Crystal & Symmetry & System & Functional & Result \\
\hline
ordered In$_{0.5}$Ga$_{0.5}$As & P3m1 & biaxially strained by +0.75% in the (11-20) plane & PBEsol & volume per atom 25.7 Å^3/atom \\
ScCd$_2$ & Fd-3m & - & PBEsol & enthalpy of formation -0.20 eV atom⁻¹ \\